First-principles data

Calculations on monoclinic Pt₂GeSi(010) surface (P2₁/m, No. 11) (7.4-Å-thick slab) with PET-OMat-S (machine-learned potential) yield a surface energy of 1.15 J/m2.
With DFT-PBEsol, we obtain for a chlorine-for-oxygen substitution (ClO) (6-fold site) in tetragonal RuHfSr₂O₆ (I4/m, No. 87) (x_Cl = 8.33%) (remark: doubtful: the average over energy may be far from the value at the Fermi level itself, and can even change the other way) an electronic DOS in a window of about ±0.4 eV centered on the Fermi energy of 0.338 states/eV per atom and a spin polarisation in the vicinity of the Fermi level of -62.96 %.
Calculations on the (10-10) surface of Fe2P-type Pt2Ge (P-62m) (11.7 Å film) with DFT-PBE (remark: doubtful: it includes the strain energy of another functional's geometry) yield a surface energy of 1.32 J/m2.
With WC, we obtain for rhombohedral Al₅PAs₄(112̄0) surface (R3m, No. 160) (8.0-Å-thick slab) (remark: doubtful: it includes the strain energy of another functional's geometry) a surface energy of 0.81 J/m2.